crystal, symmetry, system, lab value, method, computed minimum vertical band gap [eV]
cristobalite-type BAsO4, -, +0.75% equibiaxial strain in (110), -, HSE06@PBE, 6.888
ZrS2, -, "2D slab, +1.5% uniaxial strain along the shortest lattice vector", -, HSE06, 2.421
ZnLi6O4, #137, +1.5% equibiaxial strain in (001), -, HSE06@PBE, 5.155
Al3InAs4, P-43m, "+1% uniaxial strain along [110], other dimensions held", -, GW (G₀W₀@PBE), 1.761
Al3InN4, #6, +1.5% equibiaxial strain in (001), -, HSE06@PBE, 3.104
akimotoite (MgSiO3), R-3, -, "MgSiO3 (enstatite, Pbca): band gap 8.8 eV (300 K, normal-incidence specular reflectance)", HSE06+D3(BJ), 8.123
ScSbSeSTe, -, "2D slab, under an in-plane biaxial strain of +1%", -, LDA, 1.387
Zr3HfS8, #121, -, -, AM05, 1.026
WMoSe2Te2, P3m1, +2.25% biaxial strain in the (0001) plane, -, PBE+D3(BJ), 0.990
GeSi5C6, #156, using the SnSi5C6 cell parameters, -, HSE06@PBE, 4.118
Zn2HgMg3O6, #156, -, -, HSE03, 1.061
Au2SrS4, #88, -, -, HSE06@PBE, 1.770